DFT results

At the HSE06 level, CoZrGe(001) (Pnma, orthorhombic) (thickness t = 14.3 Å) shows a density of electronic states g(E) within roughly 0.2 eV on either side of the Fermi level of 0.496 states/eV per atom.

At the GAM level, Au₂U(10-10) (P6/mmm, hexagonal) (thickness t = 8.3 Å) (remark: not the ground state) shows a density of electronic states g(E) within roughly 0.2 eV on either side of the Fermi level of 1.631 states/eV per atom, a spin polarisation of the electronic states near the Fermi level of 75.46 % and a largest local spin magnetic moment μ_spin of 3.265 μ_B.

According to BEEF-vdW, the (100) surface of NbW2Mo4 (Fmmm) (7.9 Å film) has a density of electronic states g(E) within roughly 0.2 eV on either side of the Fermi level of 0.915 states/eV per atom.

At the PBEsol level, Au₆RuHf₂(001) (C2/m, monoclinic) (thickness t = 18.5 Å) shows a density of electronic states g(E) within roughly 0.2 eV on either side of the Fermi level of 0.358 states/eV per atom.

At the PBEsol level, the (001) surface of BaAuGa (P213) (13.8 Å film) shows a density of electronic states g(E) within roughly 0.2 eV on either side of the Fermi level of 0.490 states/eV per atom.

According to r2SCAN+SOC, RhMoTaTi (F-43m, cubic) has a density of electronic states g(E) within roughly 0.2 eV on either side of the Fermi level of 0.434 states/eV per atom and a mean carrier speed at the Fermi energy of 3.348 10⁵ m/s.

According to PBEsol, the (010) surface of FeCo5Al6 (Cmmm) (18.0 Å film) has a density of electronic states g(E) within roughly 0.2 eV on either side of the Fermi level of 0.612 states/eV per atom.

At the PBEsol level, fluorite-type SmH₂(111) (thickness t = 9.4 Å) shows a density of electronic states g(E) within roughly 0.2 eV on either side of the Fermi level of 2.865 states/eV per atom, a spin polarisation of the electronic states near the Fermi level of 95.93 % and a largest local spin magnetic moment μ_spin of 5.363 μ_B.

At the r2SCAN level, a (11-20) film of TiTaZnC (about 9 Å thick (on the ordered crystal's own axes), with Hf for the outermost Ti) shows a density of electronic states g(E) within roughly 0.2 eV on either side of the Fermi level of 0.498 states/eV per atom.

According to HISS, In₂NiPt₃La₂ (P3m1, trigonal) has a density of electronic states g(E) within roughly 0.2 eV on either side of the Fermi level of 0.393 states/eV per atom.

According to PBEsol, the (100) surface of Ag4Zn (C2/m) (9.5 Å film) has a density of electronic states g(E) within roughly 0.2 eV on either side of the Fermi level of 0.296 states/eV per atom.

At the vdW-DF3-opt2 level, AlPd₆Ba₂Sb(11-20) (R-3m, rhombohedral) (thickness t = 13.7 Å) (remark: doubtful: the cells may differ in a second way, such as a distortion that only some of them made, so their differences needn't come from the stated change) shows a density of electronic states g(E) within roughly 0.2 eV on either side of the Fermi level of 0.481 states/eV per atom.

According to PBEsol, Cu₃Co₂Ti₃(10-10) (P-62m, hexagonal) (thickness t = 5.6 Å) has a density of electronic states g(E) within roughly 0.2 eV on either side of the Fermi level of 1.131 states/eV per atom.

At the r2SCAN+rVV10 level, an ultrathin sheet of MoTiSeTe₃ (C2/m, monoclinic) (1L) shows a density of electronic states g(E) within roughly 0.2 eV on either side of the Fermi level of 0.549 states/eV per atom.

According to PBEsol, the (110) surface of MgSc3Ru2 (P4/mmm) (9.1 Å film) (remark: doubtful) has a density of electronic states g(E) within roughly 0.2 eV on either side of the Fermi level of 0.826 states/eV per atom.

According to r2SCAN, the (110) surface of ZrPd2Ag (P4/mmm) (9.7 Å film) has a density of electronic states g(E) within roughly 0.2 eV on either side of the Fermi level of 0.396 states/eV per atom.

At the r2SCAN level, a slab cut parallel to the (100) plane of Ga₂Rh₂Y (thickness t ≈ 8 Å (ordered-cell indices)) shows a density of electronic states g(E) within roughly 0.2 eV on either side of the Fermi level of 0.463 states/eV per atom.

According to rMS-RPBEl, the (110) surface of ScIrGa2 (Cmcm) (3.8 Å film) (remark: doubtful) has a density of electronic states g(E) within roughly 0.2 eV on either side of the Fermi level of 0.479 states/eV per atom.

According to LDA, NiCuSrP₂ (I-4m2, tetragonal) has a density of electronic states g(E) within roughly 0.2 eV on either side of the Fermi level of 0.305 states/eV per atom.

According to OFR2, MoPd2 (R-3m) has a density of electronic states g(E) within roughly 0.2 eV on either side of the Fermi level of 1.063 states/eV per atom and a mean carrier speed at the Fermi energy of 4.148 10⁵ m/s.

According to r2SCAN, RhZrMg₂ (I4/mmm, tetragonal) has a density of electronic states g(E) within roughly 0.2 eV on either side of the Fermi level of 0.493 states/eV per atom.

At the r2SCAN+SOC level, Ti₂CSb(10-10) (P6₃/mmc, hexagonal) (thickness t = 5.6 Å) shows a density of electronic states g(E) within roughly 0.2 eV on either side of the Fermi level of 0.767 states/eV per atom.

According to PBEsol, Ga₃CuSc₂(11-20) (P3m1, trigonal) (thickness t = 10.5 Å) has a density of electronic states g(E) within roughly 0.2 eV on either side of the Fermi level of 0.635 states/eV per atom.

According to HSE06, GaNi₈Pt₂(001) (C2/m, monoclinic) (thickness t = 10.9 Å) has a density of electronic states g(E) within roughly 0.2 eV on either side of the Fermi level of 0.292 states/eV per atom, a spin polarisation of the electronic states near the Fermi level of -17.37 % and a largest local spin magnetic moment μ_spin of 0.964 μ_B.